Computed values

When the reaction Rh(acac)(cod)* → Rh(CH3C(O)CHC(CH2)O)(cod)* + H* on Rh(111) precovered with 23.5 B per nm² (1.57 nm² cell, acac: acetylacetonate, cod: 1,5-cyclooctadiene) is calculated with harmonic transition-state theory on optB88-vdW//rev-vdW-DF2 (remark: the same calculation in rev-vdW-DF2 missed its lab check on clean surfaces' barriers; the surface itself rearranges; an adsorbed state may be short-lived; the layer has a lower arrangement that the search missed; the search may have missed a lower arrangement of the layer; may be too fast, as any rise to the separated fragments isn't counted), the log10 of the forward rate constant in s⁻¹ (200 °C) is -0.5, the log10 of the forward rate constant in s⁻¹ (300 °C) is 1.7 and the log10 of the forward rate constant in s⁻¹ (400 °C) is 3.3.